Co4AlSiO8 in F-43m by HSE03 → calculated Eg 0.00 eV
orthorhombic CsErSe3S in Aem2 by PBEsol (remark: not the ground state) → net spin moment 0.46 μB/atom
alpha-quartz SiO2, (0001) facet, 7.4 Å thick by HSE03 → valence band maximum below the vacuum level 9.50 eV [observed: SiO2 (amorphous): ionisation energy 9.4 eV]
tetragonal SrTiO3 in P4mm by PBE0 → calculated largest energy gap near the Fermi level 4.154 eV, calculated HOMO-LUMO energy gap ΔEHL 4.154 eV [observed: SrTiO3 (Pm-3m): band gap 3.2 eV (bulk)]